At the PET-OMat-S (machine-learned potential) level, Ru2Ni3PtAl6 (space group P4/mmm) shows a shear modulus (Hill average) of 81.82 GPa, a Young's modulus (Hill average) of 211.7 GPa, an elastic constant C11 of 235.7 GPa, an elastic constant C12 of 137.1 GPa, an elastic constant C13 of 130.1 GPa and an elastic constant C33 of 272.4 GPa.

According to SevenNet-l3i5 (machine-learned potential), tetragonal Cs2TeO2F4 (space group I4/mmm, No. 139) (remark: doubtful: the cell's symmetry or starting geometry may have kept it from a lower structure) has a shear modulus (Hill average) of 5.03 GPa and a Young's modulus (Hill average) of 13.44 GPa.

According to PET-MAD-S 1.6 (machine-learned potential), rhombohedral RaNiCl6 (space group R-3m, No. 166) has a shear modulus (Hill average) of 12.67 GPa, a Young's modulus (Hill average) of 32.60 GPa, an elastic constant C11 of 32.32 GPa, an elastic constant C12 of 13.98 GPa, an elastic constant C13 of 19.66 GPa and an elastic constant C33 of 80.25 GPa.

At the PET-OMat-S (machine-learned potential) level, tetragonal SrVFeP2 (space group I-4m2, No. 119) shows a shear modulus (Hill average) of 40.21 GPa, a Young's modulus (Hill average) of 101.8 GPa, an elastic constant C11 of 117.8 GPa, an elastic constant C12 of 58.16 GPa, an elastic constant C13 of 48.94 GPa and an elastic constant C33 of 105.8 GPa.